SnGePb4 in P3m1
functional: LAK
mean atomic volume: 41.0 Å3/atom

TiMoS2Se2 in P3m1
functional: PBE+D3(BJ)
heat of formation: -0.98 eV atom⁻¹

SiIn in P63mc
functional: PET-MAD-S 1.6 (machine-learned potential)
mean atomic volume: 26.8 Å3/atom

ZnTlGaO4 in R3m
functional: SevenNet-l3i5+D3(BJ) (machine-learned potential)
heat of formation: -1.36 eV atom⁻¹